First-principles data

Q: What does harmonic transition-state theory on rev-vdW-DF2 give for CHCCHCC* dissociation into CHCCHC* and C* on Ir(100) (remark: this method missed its lab check on barriers)?
A: The log10 of the rate constant of the forward reaction in s⁻¹ at 200 °C is 1.1, the log10 of the rate constant of the forward reaction in s⁻¹ at 300 °C is 3.2, the log10 of the rate constant of the forward reaction in s⁻¹ at 400 °C is 4.7 and the log10(k<sub>rev</sub>/s⁻¹) at 300 °C, per site at unit coverages is -3.0.

Task: estimate the harmonic transition-state theory on optB88-vdW//rev-vdW-DF2 result for SiF<sub>2</sub>I(ads) → SiF<sub>2</sub>(ads) + I(ads) on HfSi(210) (Si termination, b < c < a setting) (remark: the same calculation in rev-vdW-DF2 missed its lab check on barriers).
Answer: log10 of the rate constant of the forward reaction in s⁻¹ at 200 °C 11.9, log10 of the rate constant of the forward reaction in s⁻¹ at 300 °C 12.1, log10 of the rate constant of the forward reaction in s⁻¹ at 400 °C 12.2 and log10(k<sub>rev</sub>/s⁻¹) at 300 °C, per site at unit coverages 12.1

Q: What does harmonic transition-state theory on RPBE//rev-vdW-DF2 give for the reaction HCOOH* → HCOO* + H* on Ru(0001) precovered with 0.6 cymene per nm² (1.59 nm² cell, cymene: p-cymene)?
A: The log10 of the rate constant of the forward reaction in s⁻¹ at 200 °C is 11.4, the log10 of the rate constant of the forward reaction in s⁻¹ at 300 °C is 11.8, the log10 of the rate constant of the forward reaction in s⁻¹ at 400 °C is 12.0 and the log10(k<sub>rev</sub>/s⁻¹) at 300 °C, per site at unit coverages is 4.0.

Task: estimate the harmonic transition-state theory on RPBE//rev-vdW-DF2 result for the reaction H2* + Cl* → HCl* + H* on Si-terminated tetragonal MoSi2(112) precovered with 8.1 Cl per nm² (surface cell area 1.24 nm²) (remark: the surface itself rearranges; the layer rearranges into a lower form than its reference; the layer has a lower arrangement that the search missed; may include a further rebuilding of the surface).
Answer: log10 of the forward reaction rate per site in s⁻¹ at unit coverages and 200 °C -4.4, log10 of the forward reaction rate per site in s⁻¹ at unit coverages and 300 °C -2.0, log10 of the forward reaction rate per site in s⁻¹ at unit coverages and 400 °C -0.3 and log10(k<sub>rev</sub>/s⁻¹) at 300 °C, per site at unit coverages -4.7

Task: estimate the harmonic transition-state theory on RPBE//rev-vdW-DF2 result for Ni(C<sub>2</sub>H<sub>5</sub>)Cl(ads) → Ni(C<sub>2</sub>H<sub>4</sub>)Cl(ads) + H(ads) on the Ni(111) surface.
Answer: log10 of the rate constant of the forward reaction in s⁻¹ at 200 °C 5.2, log10 of the rate constant of the forward reaction in s⁻¹ at 300 °C 6.4, log10 of the rate constant of the forward reaction in s⁻¹ at 400 °C 7.3 and log10(k<sub>rev</sub>/s⁻¹) at 300 °C, per site at unit coverages 3.4

Q: What does harmonic transition-state theory on rev-vdW-DF2 give for Hf(NH<sub>3</sub>)Br* dissociation into HfBr* and NH<sub>3</sub>* on the Hf/N-terminated HfN(100) surface (remark: this method missed its lab check on barriers)?
A: The log10 of the rate constant of the forward reaction in s⁻¹ at 200 °C is 4.2, the log10 of the rate constant of the forward reaction in s⁻¹ at 300 °C is 5.7, the log10 of the rate constant of the forward reaction in s⁻¹ at 400 °C is 6.7 and the log10(k<sub>rev</sub>/s⁻¹) at 300 °C, per site at unit coverages is 6.8.

Q: What does harmonic transition-state theory on optB88-vdW//rev-vdW-DF2 give for the reaction Al(N(CH3)2)I* → Al(N(CH3)2)* + I* on Al/Cu-terminated θ-CuAl2(101) (remark: the same calculation in rev-vdW-DF2 missed its lab check on barriers; the surface itself rearranges)?
A: The log10 of the rate constant of the forward reaction in s⁻¹ at 200 °C is 8.5, the log10 of the rate constant of the forward reaction in s⁻¹ at 300 °C is 9.2, the log10 of the rate constant of the forward reaction in s⁻¹ at 400 °C is 9.7 and the log10(k<sub>rev</sub>/s⁻¹) at 300 °C, per site at unit coverages is 9.9.

Q: What does harmonic transition-state theory on RPBE//rev-vdW-DF2 give for the reaction Si2Cl6* → SiCl2SiCl3* + Cl* on Si-terminated CoSi2(111) precovered with 5.4 Co per nm² (1.12 nm² cell) (remark: the saddle is mainly another motion than the bond's breaking; may be too fast, as any rise to the separated fragments isn't counted; the reactant is unbound in this method, so this means little)?
A: The log10 of the rate constant of the forward reaction in s⁻¹ at 200 °C is 9.7, the log10 of the rate constant of the forward reaction in s⁻¹ at 300 °C is 10.2 and the log10 of the rate constant of the forward reaction in s⁻¹ at 400 °C is 10.5.

Task: estimate the harmonic transition-state theory on r2SCAN+rVV10//rev-vdW-DF2 result for the conversion of adsorbed Rh(CH<sub>2</sub>CHCHCH<sub>2</sub>) and adsorbed oxygen into adsorbed Rh(CH<sub>2</sub>CHCHCH) and adsorbed OH on Rh(100) (remark: the same calculation in rev-vdW-DF2 missed its lab check on barriers).
Answer: log10 of the forward reaction rate per site in s⁻¹ at unit coverages and 200 °C -0.4, log10 of the forward reaction rate per site in s⁻¹ at unit coverages and 300 °C 1.9, log10 of the forward reaction rate per site in s⁻¹ at unit coverages and 400 °C 3.4 and log10(k<sub>rev</sub>/s⁻¹) at 300 °C, per site at unit coverages 0.7

Task: estimate the harmonic transition-state theory on r2SCAN+rVV10//rev-vdW-DF2 result for Ta(HI)(NH)I<sub>4</sub>* → Ta(NH)I<sub>4</sub>* + HI* on the N-terminated ε-TaN(10-11) surface (remark: the same calculation in rev-vdW-DF2 missed its lab check on barriers; further bonds break past the saddle).
Answer: log10 of the rate constant of the forward reaction in s⁻¹ at 200 °C 12.2, log10 of the rate constant of the forward reaction in s⁻¹ at 300 °C 12.2 and log10 of the rate constant of the forward reaction in s⁻¹ at 400 °C 12.3

Task: estimate the harmonic transition-state theory on rev-vdW-DF2 result for the reaction SiH3N(CH3)2* → N(CH3)2* + SiH3* on Ni-terminated δ-Ni2Si(100) (axes b < a < c) precovered with 5.7 CO per nm² (1.05 nm² cell) (remark: this method missed its lab check on clean surfaces' barriers; the layer rearranges into a higher form than its reference, and a lower one may exist; an adsorbed state may be short-lived; it may split as it lands; only an estimate, as no saddle converged; may be too fast, as any rise to the separated fragments isn't counted).
Answer: log10 of the rate constant of the forward reaction in s⁻¹ at 200 °C 2.9, log10 of the rate constant of the forward reaction in s⁻¹ at 300 °C 4.5 and log10 of the rate constant of the forward reaction in s⁻¹ at 400 °C 5.6

Q: What does harmonic transition-state theory on rev-vdW-DF2 give for the surface reaction Si<sub>2</sub>H<sub>6</sub>_ads → SiH<sub>3</sub>SiH<sub>2</sub>_ads + H_ads on Mo(110) with 6.2 × 10¹⁴ cm⁻² of preadsorbed I (surface cell area 1.12 nm²) (remark: this method missed its lab check on clean surfaces' barriers; it may split as it lands; the saddle is mainly another motion than the bond's breaking; may be too fast, as any rise to the separated fragments isn't counted; a reactant or product has no intact minimum)?
A: The log10 of the rate constant of the forward reaction in s⁻¹ at 200 °C is 10.2, the log10 of the rate constant of the forward reaction in s⁻¹ at 300 °C is 10.3 and the log10 of the rate constant of the forward reaction in s⁻¹ at 400 °C is 10.4.